Pt4Zr4CN [C2/m], on the lattice of Hf4Zr4CN by PBEsol => D(E) averaged from about 0.2 eV below to about 0.2 eV above E$_F$ 0.829 states/eV per atom
RhRu7 [Fm-3m] by WC => D(E) averaged from about 0.2 eV below to about 0.2 eV above E$_F$ 1.004 states/eV per atom